Ti2Ta3W (space group No. 2) | DFT-r2SCAN | mean net atomic charge of Ti from Bader analysis 1.08 e | mean net atomic charge of Ta from Bader analysis -0.25 e | mean net atomic charge of W from Bader analysis -1.41 e
VNi2Cu (space group P4/mmm) | DFT-r2SCAN | V local moment 0.03 Bohr magnetons | Ni local moment 0.08 Bohr magnetons
LaPt2GaAl (space group No. 129) | DFT-r2SCAN | absorptive part of the interband relative permittivity at 3 eV 7.8 | absorptive part of the interband relative permittivity at 5 eV 8.3
Ba3Ni2Ga9 (space group Immm) | DFT-r2SCAN | E_f -0.41 eV atom⁻¹
C6H4BrCu2N5 (space group No. 9) | r2SCAN+rVV10 | bulk modulus B 35 GPa
Sr3FeSbO7 (space group I4mm) | DFT-HSE06 | calculated smallest valence-to-conduction band separation at the same k-point 3.15 eV | calculated Eg^SOC 2.50 eV
HfRuIrAl (space group No. 216), ruthenium-99 Mössbauer spectra | DFT-r2SCAN | Ru isomer shift relative to Ru metal -0.42 mm/s | eQV_zz(Ru) 0.00 mm/s
PbAcO2I (space group No. 11) | r2SCAN+rVV10 shifted to the HSE06 gap | refractive index at 589 nm for light polarized along b 2.15 | refractive index na at 589 nm 2.15 | refractive index at 589 nm normal to the ab plane 2.18
UAsP (space group No. 129) | DFT-r2SCAN | N(EF) 0.38 per eV per atom
C6H4Ag2N2O5 (space group No. 14) | DFT-HSE06 | calculated smallest valence-to-conduction band separation at the same k-point 2.91 eV | calculated Eg^SOC 2.88 eV
Y8SiSe4S3 (space group No. 166) | DFT-r2SCAN | reflectance (λ = 450 nm) 21 % | reflectance (λ = 550 nm) 25 % | reflectance (λ = 633 nm) 41 % | reflectance (λ = 650 nm) 48 %
LiGd(CN2)2 (space group No. 11) | DFT-r2SCAN | V/N 11.7 A^3/atom
CaCo5As3 (space group Cmcm) | DFT-r2SCAN | principal EFG component Vzz at the Ca site 0.15 ×10²¹ V/m² | calcium electric field gradient (EFG) asymmetry parameter 0.20 | Ca NQCC (absolute value) 0.145 MHz | highest NQR transition frequency for Ca 0.031 MHz
VCrMnRu (space group No. 216) | DFT-r2SCAN | absorptive part of the interband relative permittivity at 0.5 eV 58 | absorptive part of the interband relative permittivity at 0.75 eV 64 | absorptive part of the interband relative permittivity at 1 eV 39 | absorptive part of the interband relative permittivity at 1.25 eV 32 | absorptive part of the interband relative permittivity at 1.5 eV 30 | absorptive part of the interband relative permittivity at 2 eV 32
Mg2InMoO6 (space group No. 1) | r2SCAN+U shifted to the HSE06 gap | calculated absorption onset relative to the band gap 0.24 eV | lowest photon energy with direct absorption coefficient α_dir ≥ 10 μm⁻¹ 3.70 eV | α_dir(589 nm) 8.0 per μm | maximum theoretical PV efficiency for a 0.5-micrometer-thick absorber (direct absorption only) 14.8 %
La3Cu2 (space group No. 127) | DFT-r2SCAN | ε1 at 633 nm -12 | absorptive part ε2 of the complex permittivity for 633 nm light 14
In3Sn2Bi (space group No. 11) | DFT-r2SCAN | ratio of absorption cross-section to particle volume for a small sphere suspended in water at wavelengths of 400 to 700 nm 5.9 μm²/μm³ | ratio of absorption cross-section to particle volume for a small sphere suspended in water at wavelengths of 700 to 1350 nm 1.8 μm²/μm³
WC-type chromium monocarbide (space group No. 187) | DFT-r2SCAN | E_f 0.09 eV atom⁻¹
In2CrF8 (space group No. 12) | r2SCAN+U | V/N 13.3 A^3/atom
Sc2Ga3Sn3 (space group No. 47) | DFT-r2SCAN | rigidity modulus 18.3 GPa | Young's modulus 50.5 GPa | Poisson's ratio ν 0.38 | density 6.54 g/cm³ | K 71.5 GPa | universal anisotropy 0.89
SrLaPdGe2 (space group No. 12) | DFT-r2SCAN | E_f -0.88 eV atom⁻¹
BiInCl4 (space group No. 15) | r2SCAN+rVV10 | calculated band gap Eg 2.58 eV
Au2AgGa (space group No. 123) | DFT-r2SCAN | plasma frequency ωp 7.78 eV | √⟨v_F²⟩ 12.4 ×10⁵ m/s | λ × ρ0 10.3 ×10⁻¹⁶ Ω m² | min. plasma freq. 7.28 eV | largest intraband plasma frequency 8.02 eV | figure of merit ρλ along the optimal transport axis 9.94 ×10⁻¹⁶ Ω m²
Ir2ZnB (space group No. 63) | DFT-r2SCAN | plasma frequency ωp 5.55 eV | √⟨v_F²⟩ 6.76 ×10⁵ m/s | λ × ρ0 11.1 ×10⁻¹⁶ Ω m² | min. plasma freq. 4.54 eV | largest intraband plasma frequency 6.42 eV | figure of merit ρλ along the optimal transport axis 8.34 ×10⁻¹⁶ Ω m²